With r²SCAN, we obtain for Ba2Pd6PtGe (space group C2/m, No. 12) a nearest neighbours (Pd–Ge) of 2.45 Å, a nearest neighbours (Pd–Pt) of 2.68 Å and a nearest neighbours (Ba–Pd) of 3.22 Å.